DFT results

Calculations on C22H16N2O8 in P-1 with r2SCAN+rVV10 yield a NN H–O separation of 1.06 Å, a NN H–N separation of 1.07 Å, a NN C–H separation of 1.08 Å, a NN C–O separation of 1.23 Å and a shortest C–C distance of 1.35 Å.
With DFT-r2SCAN, we obtain for La2RhPd in C2/m an EFG Vzz (Rh) of -6.94 ×10²¹ V/m², a rhodium electric field gradient (EFG) asymmetry parameter of 0.86, an EFG Vzz (Pd) of 4.83 ×10²¹ V/m², a palladium electric field gradient (EFG) asymmetry parameter of 0.34, a modulus of the palladium nuclear quadrupole coupling e²Qq/h of 77.1 MHz and a maximum palladium nuclear quadrupole resonance (NQR) frequency of 22.6 MHz.
With r2SCAN+rVV10, we obtain for InAs in P42/mnm a slope of Eg versus pressure of 95.1 meV/GPa, a calculated bandgap volume deformation potential αV of -5.21 eV, a calculated direct band gap deformation potential ∂Eg,dir/∂ln V of -5.19 eV and a hydrostatic bulk modulus of 54.8 GPa. Experiment gives InAs (F-43m) a pressure slope of the gap of 100 meV/GPa (direct) and a bulk modulus of 59.1 GPa (300 K, average of literature values).
Calculations on MgSc2MoO6 in P1 with DFT-HSE06 yield a calculated smallest valence-to-conduction band separation at the same k-point of 2.02 eV.
With r2SCAN+U+rVV10, we obtain for Cs6Fe2O5 in Cm a compression modulus of 33 GPa.
With r2SCAN+rVV10, we obtain for Ba3P2Se8 in P21/c an electron effective mass mn* (density of states) of 0.81 m_e, an effective DOS Nc (T = 300 K) of 1.8e+19 per cm³, an energy difference between the first and second conduction bands of 0.18 eV, an effective mass of holes of 0.88 m_e, a hole density-of-states effective mass of 1.2 m_e and an effective density of states in the valence band at 300 K of 3.5e+19 per cm³.
With r2SCAN+U, we obtain for cubic CuRh2O4 an EFG Vzz (Cu) of 0.00 ×10²¹ V/m², an EFG Vzz (Rh) of -2.01 ×10²¹ V/m², a rhodium electric field gradient (EFG) asymmetry parameter of 0.00, an EFG Vzz (O) of -0.61 ×10²¹ V/m², an oxygen electric field gradient (EFG) asymmetry parameter of 0.00 and a modulus of the oxygen nuclear quadrupole coupling e²Qq/h of 0.378 MHz.
Calculations on Ti2FeB2 in Cmmm with DFT-r2SCAN yield an unscreened free-electron (Drude) plasma energy of 4.23 eV, a minimum principal-axis bare plasma energy ħω_p,min of 2.66 eV, a ħω of the lowest plasmon of 21.02 eV, a solar absorptance of an opaque sample of 45 %, a fraction of daylight transmitted by a 10-nm-thick film of 23 % and a width of the hyperbolic region of 0.00 eV.